Simulation summary

We ran r2SCAN+rVV10//rev-vdW-DF2 on the reaction Ni(EtCp)2* → Ni(EtCp)* + (EtCp)* on Ni/Si-terminated NiSi(111) precovered with 1.3 (EtCp) per nm² (slab area 1.54 × 10⁻¹⁴ cm² per cell) (remark: this method puts whole depositions too far uphill) and found that its Δ_rE for separately adsorbed species is -2.67 eV.

We ran r2SCAN+rVV10 on the ligand transfer F* + Zn(CH3)2 → CH3* + ZnF(CH3), which hands CH3 to a top Hf atom (originally bonded to 6 F) on glassy HfF4 (periodic surface cell, 1.39 nm² in area) (remark: this method missed its lab check on barriers; one site of one small amorphous model) and found that its E_TS − E_IS is 0.10 eV, its energy of the TS referenced to the separated reactants is -0.52 eV, its reverse barrier (from the adsorbed state) is 0.19 eV and its overall activation energy with desorption included, taken as the largest climb from any state to a later one is 1.92 eV.

When a Zn atom (bonded to 4 O; 3.37 Å from the defect) at interstitial H (charge -1; as a hydroxyl; nearest metals Zn at 2.5 Å, Zn at 2.5 Å, Zn at 2.5 Å, Zn at 2.8 Å and Ga at 3.2 Å) in amorphous In-Ga-Zn-O (In:Ga:Zn = 1:1:4) is calculated with LAK on r2SCAN geometries (remark: such values missed their lab check; a learned potential made the glass; it may ionize in a larger cell; metals trap two of the electrons, and in HSE06 such forms are almost never as stable as charge +1; the sign means little, as η is near 1), the C_Q(⁶⁷Zn) is -21.6 MHz.

When an N vacancy (charge -1; 1.6 Å into the amorphous Si4O5N2 from the interface; nearest its centre are Si at 1.0 Å, Si at 1.5 Å and Si at 2.1 Å) in a stack of Si4O5N2/Si(001) stack is calculated with PBEsol on HSE06 geometries (remark: atoms' shifts narrowly missed their lab check; one small model of the interface), the initial-state Si 2p XPS shift produced by the defect at a single atomic site 1.0 Å from its center is -1.49 eV, the initial-state Si 2p XPS shift produced by the defect at a single atomic site 1.5 Å from its center is -0.61 eV, the initial-state Si 2p XPS shift produced by the defect at a single atomic site 2.1 Å from its center is -0.80 eV, the defect-induced N 1s core-level binding energy shift (initial-state approximation, single atom at 2.5 Å from the defect centre, lower-valued of 2 groups there) is -0.55 eV, the defect-induced N 1s XPS binding energy shift in the initial-state approximation for the one atom of the higher-valued of 2 types located 2.5 Å from the center of the defect is -0.49 eV and the initial-state N 1s XPS shift produced by the defect at a single atomic site 2.7 Å from its center is -0.34 eV.

We ran transition-state theory on HSE06-D3(BJ)//r2SCAN+rVV10 on the etch step (*Si)2(*SiH)Si(NH2) + HF(g) + H2O(g) → (*Si)2SiF(NH2) + *SiH2 + H2O(g) (HF breaking the Si-Si dimer bond, with H2O as the proton's relay) on Si(100)-(2×1) saturated with coadsorbed NH2 and H (one of each per dimer, NH2 in a same-side arrangement along the row) (simulation box with 1.18 nm² in-plane area) (remark: r2SCAN+rVV10 missed its lab check on barriers) and found that its log10 of the rate constant in s⁻¹ for reaction from the adsorbed state at 25 °C is -22.4, its log10 of the rate constant in s⁻¹ for reaction from the adsorbed state at 250 °C is -7.2 and its log10 of the rate constant in s⁻¹ for reaction from the adsorbed state at 600 °C is 0.9.

When aqueous-phase scission of the Si-N linkage of the cluster Si(NH2)3-N(SiH3)2 (model for Si3N4) by H2O2, keeping the O-O bond of H2O2 unbroken (3 extra explicit H2O, [etchant] = 1 M, associative pathway) is calculated with PBE0-D3(BJ)/SMD//B3LYP-D4 (remark: this method missed its lab check), the Gibbs free energy of association of the separated reactants into the reactant complex at 25 °C is 4.1 kJ mol⁻¹, the ΔG‡(TS1) vs. separated reactants (Si–O formation, 25 °C) is 54.4 kJ mol⁻¹, the ΔG(INT1, adduct) at 25 °C relative to separated reactants is -2.8 kJ mol⁻¹, the G(TS2) − G(separated reactants) for H transfer at 25 °C is 11.1 kJ mol⁻¹, the G_rel of intermediate 2 (adduct, 25 °C, reference: reactants at infinite separation) is -1.5 kJ mol⁻¹ and the TS3 free energy relative to the reactants at infinite separation (Si-O bond-forming step with H transfer, T = 25 °C) is 42.2 kJ mol⁻¹.

We ran DFT-r2SCAN on iodine trapped by the silicon vacancy in IrSi in Pnma, No. 62 (I adjacent to 6 Ir and 4 Si) (remark: rough, from a coarse k-mesh) and found that its defect relaxation volume is 12.0 Å³.

When the reaction 1/2 H2(g) → H(surface) on H-passivated 4H-SiC(000-1), one H on each outermost C, after 2.0 H per nm² have been taken up (periodic surface cell, 0.98 nm² in area) is calculated with r2SCAN+rVV10 (remark: this method missed its lab check on metals; a rebuilt layer, which a real surface needn't reach; on the hexagonally stacked one of this polytype's two terraces), the average reaction energy from zero to this coverage is 0.32 eV.

When the reaction Rh(cod)(Cp)* + O* → Rh(cyclo[CCH2CH2CHCHCH2CH2CH])(Cp)* + OH* on Rh(211) precovered with 7.9 O per nm² (1.78 nm² cell, cod: 1,5-cyclooctadiene) is calculated with harmonic transition-state theory on RPBE//rev-vdW-DF2 (remark: the surface itself rearranges; the layer rearranges into a higher form than its reference, and a lower one may exist; an adsorbate's ring lies on the surface, and has nearly left its metal; the barrier may be too high, as the path starts above the reactants' lowest state; may be too fast, as any rise to the separated fragments isn't counted), the log10 k_fwd (s⁻¹ per site, unit coverages) at 200 °C is 4.3, the log10 k_fwd (s⁻¹ per site, unit coverages) at 300 °C is 6.0 and the log10 k_fwd (s⁻¹ per site, unit coverages) at 400 °C is 7.1.

When the V_Ga-Si_Ga complex in GaInO4Zn in P2/m, No. 10 (ordered-cation model, N↑ − N↓ equivalent to 1 μB at q = +1 and 0 μB at q = 0) is calculated with HISS (remark: one charge is never the lowest (negative U); such values missed their lab check), the relaxation energy in charge state +1, from the equilibrium geometry of charge state 0 is 1.58 eV, the Huang–Rhys factor on the q = +1 potential energy surface, starting from the q = 0 structure is 45, the ħω_eff, charge state q = +1, along the +1/0 configuration coordinate is 32 meV, the relaxation energy in charge state 0, from the equilibrium geometry of charge state +1 is 1.69 eV, the Huang–Rhys factor on the q = 0 potential energy surface, starting from the q = +1 structure is 46 and the ħω_eff, charge state q = 0, along the +1/0 configuration coordinate is 34 meV.

When the W_Hf-La_Zr complex in HfO4Zr in Pc, No. 7 (polar orthorhombic phase, Hf and Zr in alternate (001) planes, charge -2, spin 3/2, about C1 symmetry, nucleus: Zr with 7 O at 2.05 to 2.22 Å, 3.48 Å from the atom with the most spin) is calculated with PBEsol on HSE06 geometries (remark: hardly checked against measurements for such a metal; the isotropic part lacks core polarization), the ⁹¹Zr dipolar hyperfine term T (A∥ = a_iso + 2T) is -0.36 MHz.

When the O_i-N_Ge complex in Ge (at the measured lattice, charge 0, spin 1/2, about C1 symmetry, nucleus: Ge with 4 Ge at 2.44 to 2.45 Å, 2.45 Å from the atom with the most spin) is calculated with DD-PBE0 on HSE06 geometries (remark: rough, as it's sensitive to the k-mesh; the isotropic part lacks core polarization), the isotropic hyperfine coupling A_iso of the ⁷³Ge nucleus is -1.64 MHz and the ⁷³Ge dipolar hyperfine constant T (A∥ = a_iso + 2T) is -1.97 MHz.

When an O atom (bonded to 3 Ga; 3.52 Å from the defect) at interstitial H (charge +1; as a hydroxyl; nearest metals Ga at 2.4 Å, Ga at 2.5 Å, Ga at 2.8 Å, Ga at 3.0 Å and Ga at 3.1 Å) in Ga2O3 in the amorphous phase is calculated with LAK on r2SCAN geometries (remark: such values missed their lab check; a learned potential made the glass; includes a lasting rearrangement of the glass), the ¹⁷O QCC (C_Q) is 5.64 MHz.

When the point defect Pd_Zn in OZn (charge 0, spin 1, about Cs symmetry, nucleus: Zn with 4 O at 1.96 to 1.98 Å, 3.16 Å from the atom with the most spin, mean of 2 alike) is calculated with r2SCAN on HSE06 geometries (remark: the isotropic part lacks core polarization), the isotropic hyperfine coupling constant of ⁶⁷Zn is -1.91 MHz and the b(⁶⁷Zn) (hyperfine convention A∥ = a + 2b) is -0.46 MHz.

We ran PBE0-D3(BJ)//ωB97X-D3(BJ) on an intermediate in the gas-phase exchange of ligands between ScCl3 and BBr3 to give ScBrCl2 and BBr2Cl (off-pathway species, S = 0, with both reactant-side and product-side bonds) (remark: not checked against measurements) and found that its 298 K enthalpy referenced to the isolated reactants is -76.7 kJ mol⁻¹.

We ran r2SCAN+rVV10 on a C atom (bonded to H, O and C, and to O of the surface) of intact adsorbed benzaldehyde on OH-terminated m-ZrO2(-111) (4.5 bridging OH nm⁻²) (surface coverage 0.75 nm⁻²) (remark: a bond of the surface opens) and found that its C-H bond distance is 1.10 Å, its C-O bond distance is 1.33 Å, its d_C-C is 1.52 Å, its r(C_ads–O_surf) is 1.51 Å and its height relative to the topmost heavy atom of the surface before adsorption is 1.3 Å.